Compound & Case & Functional & Remark & Result \\
\hline
2H-MoTe2 (P63/mmc) with V on 2% of the Mo sites (2.6×10²⁰ cm⁻³) & bulk layered crystal, periodic array of neutral dopants, at the undoped r2SCAN+rVV10 lattice, no spin-orbit coupling & LAK on r2SCAN+rVV10 geometries & the same calculation in HSE06 missed its lab check & calculated doping-induced change in the separation of the host-like conduction and valence band edges -0.030 eV \\
Mo-doped MgZnO$_{2}$ (Pmc2₁) with 3.12% of the Zn sites replaced by Mo (6.6×10²⁰ cm⁻³) & ordered alloy, periodic array of neutral dopants, at the undoped r2SCAN lattice, site symmetry 1, no spin-orbit coupling & LAK on r2SCAN geometries & the same calculation in HSE06 missed its lab check; another form is close in energy, and other methods may prefer it & calculated doping-induced change in the separation of the host-like conduction and valence band edges 0.036 eV \\
2H-CdSe (P6₃mc) doped with I at 6.25% of the Se sites (1.1×10²¹ I per cm³) & neutral dopants in a periodic supercell, lattice constants fixed at the undoped r2SCAN+rVV10 values, without SOC & LAK on r2SCAN geometries & the same calculation in HSE06 missed its lab check & calculated doping-induced change in the separation of the host-like conduction and valence band edges 0.001 eV \\
InAlP$_{2}$:C (P-4m2, 12.5% of In sites, [C] = 1.4×10²¹ cm⁻³) & ordered alloy, neutral dopant supercell, cell not relaxed after doping (undoped r2SCAN lattice), m site, no spin-orbit & HSE06 on r2SCAN geometries & not checked against measurements; another form is close in energy, and other methods may prefer it; other states lie between the host-like edges & calculated doping-induced change in the separation of the host-like conduction and valence band edges -0.012 eV; calculated occupied–unoccupied gap of the doped cell on the sampled k-grid 0.989 eV \\
2H-CdS (P6₃mc) doped with Cl at 6.25% of the S sites (1.2×10²¹ Cl per cm³) & neutral dopants in a periodic supercell, lattice constants fixed at the undoped r2SCAN+rVV10 values, without SOC & TASK on r2SCAN geometries & the same calculation in HSE06 missed its lab check & calculated doping-induced change in the separation of the host-like conduction and valence band edges -0.157 eV \\
W-substituted R3m InGaZnO$_{4}$ (Zn-site fraction 6.25%, dopant density 7.7×10²⁰ cm⁻³) & layered host with Ga and Zn in separate planes, neutral periodic dopants, undoped r2SCAN lattice kept, Wyckoff site symmetry 3m, no SOC & r²SCAN & the same calculation in HSE06 missed its lab check & calculated doping-induced change in the separation of the host-like conduction and valence band edges 0.033 eV \\
F-43m SiGe host with oxygen incorporated at 1.56% of the silicon lattice positions (3.7×10²⁰ cm⁻³) & chemically ordered alloy, ordered neutral dopants, lattice constants fixed at pristine r2SCAN values, dopant site symmetry 3m, SOC neglected & TASK on r2SCAN geometries & not checked against measurements; another form is close in energy, and other methods may prefer it; other states lie between the host-like edges & calculated doping-induced change in the separation of the host-like conduction and valence band edges 0.107 eV \\
W-substituted R3m InGaZnO$_{4}$ (Zn-site fraction 4%, dopant density 4.9×10²⁰ cm⁻³) & layered host with Ga and Zn in separate planes, neutral periodic dopants, undoped r2SCAN lattice kept, Wyckoff site symmetry 3m, no SOC & LAK on r2SCAN geometries & the same calculation in HSE06 missed its lab check & calculated doping-induced change in the separation of the host-like conduction and valence band edges -0.002 eV \\
cubic BN (F-43m) with Sn on 3.12% of the B sites (2.7×10²¹ cm⁻³) & periodic array of neutral dopants, at the undoped r2SCAN lattice, no spin-orbit coupling & HSE06 on r2SCAN geometries & this method missed its lab check & calculated doping-induced change in the separation of the host-like conduction and valence band edges -0.278 eV \\
2H-MoS$_{2}$ (P63/mmc) with a substitutional Nb_Mo density of 5.8×10²⁰ cm⁻³ (3.12% of the Mo sublattice) & bulk layered compound, periodic impurities in the neutral charge state, lattice vectors from r2SCAN+rVV10 before doping, SOC off & TASK on r2SCAN+rVV10 geometries & the same calculation in HSE06 missed its lab check; the band edge that is followed isn't the host's outermost in this method & calculated doping-induced change in the separation of the host-like conduction and valence band edges -0.043 eV \\
F-43m CdTe host with arsenic incorporated at 3.12% of the tellurium lattice positions (4.5×10²⁰ cm⁻³) & neutral dopants in a periodic supercell, lattice constants fixed at the undoped r2SCAN+rVV10 values, without SOC & HSE06 on r2SCAN geometries & this method missed its lab check & calculated doping-induced change in the separation of the host-like conduction and valence band edges -0.076 eV \\
Ti-doped 3C-SiC (F-43m, 7.6×10²⁰ cm⁻³, 1.56% of Si sites substituted) & neutral dopants in a periodic supercell, undoped r2SCAN lattice parameters, without SOC & r²SCAN & the same calculation in HSE06 missed its lab check & calculated doping-induced change in the separation of the host-like conduction and valence band edges 0.051 eV \\